r2SCAN with HSE06 band edges gives a missing nitrogen atom in Li₈N₂Se (space group I4₁md, #109) a no. of unpaired electrons for defect charge +3 of 0.00, a no. of unpaired electrons for defect charge +2 of 1, a no. of unpaired electrons for defect charge +1 of 0.00 and a no. of unpaired electrons for defect charge 0 of 1.
r2SCAN+rVV10 with HSE06 band edges predicts that Sn on In's site in Cu2InAlTe4 (space group I-4) has a no. of unpaired electrons for defect charge +1 of 0.00, a no. of unpaired electrons for defect charge 0 of 1 and a no. of unpaired electrons for defect charge -1 of 0.00.
r2SCAN+rVV10 with HSE06 band edges predicts that a nickel dopant on a niobium site in silver niobium sulfide Ag₃NbS₄ (space group P4̄3m, #215) (remark: further charges may be stable) has a no. of unpaired electrons for defect charge +1 of 0.00 and a no. of unpaired electrons for defect charge -1 of 2.
r2SCAN with HSE06 band edges gives Al on Sn's site in α-PbO2-type SnO2 (space group Pbcn) (remark: further charges may be stable) a no. of unpaired electrons for defect charge 0 of 1 and a no. of unpaired electrons for defect charge -1 of 0.00.